Q: What does DSH give for RhPS [#198]?
A: The calculated lowest direct bandgap is 2.319 eV.

Task: estimate the WC result for Lu2AlInO6 [#14] (remark: doubtful: it includes the strain energy of another functional's geometry).
Answer: E_form -3.1 eV/atom

Q: What does r²SCAN+D4 give for Zn2SeTe [#122]?
A: The me* is 0.12 m0.

Task: estimate the LDA result for GaZn2Ge [#160] (at the lattice parameters of GaAl2Ge).
Answer: density of electronic states g(E) within roughly 0.2 eV on either side of the Fermi level 0.387 states/eV per atom and average vF 11.02 10⁵ m/s

Task: estimate the LDA result for SrAg2S2 [#164].
Answer: softest optical mode frequency at q = 0 (negative if unstable) 65.37 cm^-1

Q: What does HSE06 give for Hf2Co [I4/mcm]?
A: The average volume per atom is 18 Å3/atom.

Task: estimate the PBEsol result for Mg2TeSe [P4/nmm] (2 + 2 superlattice).
Answer: me* 0.25 m0

Q: What does PBEsol give for Ru4CuPtAl6 [#12]?
A: The bulk modulus B is 204 GPa.